Simulation summary

MACE-MPA-0 (machine-learned potential) predicts that sodium lanthanum oxide in R-3m, No. 166 has a softest optical mode frequency at q = 0 (negative if unstable) of 96.73 cm⁻¹.
GFN1-xTB (tight binding) predicts that a nanosheet of tungsten disulfide (uniaxial strain of +1.6% in the sheet plane, transverse to the shortest primitive vector) has a softest optical mode frequency at q = 0 (negative if unstable) of 303.3 cm⁻¹.
MACE-MPA-0 (machine-learned potential) predicts that ScBN2 in R3m, No. 160 has a softest optical mode frequency at q = 0 (negative if unstable) of 151.9 cm⁻¹.
PET-OMat-S (machine-learned potential) predicts that SnPbSi in Cm has a softest optical mode frequency at q = 0 (negative if unstable) of 32.81 cm⁻¹.